First-principles data

compound; system; functional; remark; ε(+1/0) − E_VBM, In0.5Ga0.5As [eV]
Ga dangling bond (backed by three As) with Si in place of the Ga near the interface of Al2O3 on In0.5Ga0.5As(110); 1.1 Å into the In0.5Ga0.5As from interface 1, the upper (110) face of In0.5Ga0.5As against Al2O3; TASK; "one site in one model; the same calculation in HSE06 missed its lab check"; 0.24